Calculated properties

DFT (r2SCAN) predicts that triclinic W3SeF16 [P1] has an energy of formation of -2.72 eV per atom. r²SCAN, against HSE06's band edges predicts that a H_i center in monoclinic AgCuZnSiTe4 [Pc] has a defect's donor level, below the conduction-band bottom of 0.84 eV, a defect's deepest level, from the nearer band edge of 0.26 eV, a defect's acceptor level, above the valence-band top of 0.26 eV and a formation energy of interstitial H⁺ at the valence-band top of 1.43 eV. DFT (r2SCAN) predicts that monoclinic LiCu4Cd10Ga5S20 [P2] has an energy of formation of -0.79 eV per atom. r²SCAN+rVV10 predicts that the (102) surface of CaSnF6 [P42/m] has a semilocal electron affinity of 4.59 eV and a semilocal ionisation energy of 10.31 eV. r²SCAN+rVV10 predicts that the (10-1) facet of monoclinic BiInS3 [P2_1/m] has a surface energy of 0.44 J/m². DFT (r2SCAN) gives orthorhombic CaNiAs [Pnma] a shear modulus of 53 GPa and a Young's modulus of 133 GPa. DFT (r2SCAN) gives tetragonal CoPt2Al2 [I4/mmm] a net moment of 0.00 μB per atom. r²SCAN+rVV10 gives trigonal Al7Cr3Te14 [P-3] an energy of formation of -0.46 eV per atom. the study of adsorption in HSE06+D4 (starting from r²SCAN+rVV10's structures) gives the (011) surface of Ag5Hf2F13 [P-1] an adsorption energy of CO by HSE06+D4 of -0.81 eV. a fit to the RPA's screening (on r²SCAN's bands) predicts that rhombohedral SrSnF6 [R-3] has an inverse range of the screening of 1.48 Å⁻¹. DFT (r2SCAN) predicts that rhombohedral Pa3SbN4 [R-3m] has a net moment of 0.00 μB per atom. DFT (r2SCAN) predicts that tetragonal Sc2ZrN3 [I4/mmm] has an energy of formation of -2.14 eV per atom. DFT (r2SCAN) predicts that the (411) surface of Pt8Cu [I4/mmm] has a work function of 5.51 eV. DFT (r2SCAN) gives orthorhombic Nd2Cu2O5 [Pbam] (remark: 4f moments left out) a largest atomic moment of 0.52 μB, a magnetisation of 0.00 T and a lead of parallel spins over the best other order of -98 meV per magnetic atom. DFT (r2SCAN) predicts that Bi3NiGe2Sb3O18 [P321] has a net moment of 0.00 μB per atom. r²SCAN+rVV10 predicts that hexagonal Ba7Ga3 [P6_3mc] has a volume of 45.9 Å³ per atom.